Pt₇Ni₂ [P3̄1m]; EAM (force field); lowest optical-branch frequency at the BZ center (negative for an imaginary mode) 65.09 cm-1
Sc3Mo4 [I4/mmm], (100) surface, 7.9 Å film; HSE06; DOS within ~0.2 eV of E_F 0.895 states/eV per atom